Calculated properties

Q: What does LAK on r²SCAN geometries give for an O atom (bonded to 1 In and 2 Ga; 3.40 Å from the defect) at interstitial H (charge +1; as a hydroxyl; nearest metals In at 2.3 Å, Ga at 2.4 Å, In at 2.5 Å, Ga at 2.6 Å and Ga at 2.9 Å) in amorphous InGaZnO4 (remark: such values missed their lab check; a learned potential made the glass)?
A: The ¹⁷O QCC (C_Q) is 4.62 MHz.